Calculations on a Si vacancy near the interface of a HfO2/SiO2 stack on Si(110) (in Si, 2.8 Å from interface 1 (upper Si(110) face in contact with SiO2), site coordinated by 4 Si) with HISS (remark: one site in one model; a metastable level in HSE06; includes a wider rearrangement of the stack; not converged with the cell's size; the same calculation in HSE06 missed its lab check) yield a transition level above valence band of Si (+2/+1) of 0.13 eV.